r2SCAN shifted to the HSE06 gap run on Ca2CoH5 (space group I4mm, tetragonal) finished: calculated E_onset − Eg = 0.23 eV, energy at which direct absorption first reaches 10 per micrometre = 1.59 eV, α_dir(589 nm) = 22 per μm, ideal solar cell efficiency for a 0.5 μm thick absorber with direct absorption only = 26.0 %
r2SCAN+U+rVV10 shifted to the HSE06 gap run on Tl2VHCl6 (space group P21/c, monoclinic) finished: calculated E_onset − Eg = 0.07 eV, energy at which direct absorption first reaches 10 per micrometre = 3.24 eV, α_dir(589 nm) = 0.00 per μm, ideal solar cell efficiency for a 0.5 μm thick absorber with direct absorption only = 9.7 %
r2SCAN+rVV10 shifted to the HSE06 gap run on Tl2HgGeSe4 (space group I-42m, tetragonal) finished: calculated E_onset − Eg = 0.52 eV, energy at which direct absorption first reaches 10 per micrometre = 2.11 eV, α_dir(589 nm) = 10 per μm, ideal solar cell efficiency for a 0.5 μm thick absorber with direct absorption only = 18.2 %
r2SCAN shifted to the HSE06 gap run on Na3CuF7 (space group Cm) finished: calculated E_onset − Eg = 0.01 eV, energy at which direct absorption first reaches 10 per micrometre = 2.29 eV, α_dir(589 nm) = 2.2 per μm, ideal solar cell efficiency for a 0.5 μm thick absorber with direct absorption only = 24.7 %